{"compound": "[MoCl4(H2O)2]⁻ in aqueous solution", "system": "octahedral, quartet", "method": "B3LYP-D4/C-PCM with 12 explicit outer waters", "mean distance from molybdenum to the coordinated chlorine atoms [Å]": 2.474, "mean Mo–O(H2O) bond length [Å]": 2.170, "number of solute–outer water hydrogen bonds with the solute as donor": 4, "total number of HBs accepted from the outer solvating waters": 7}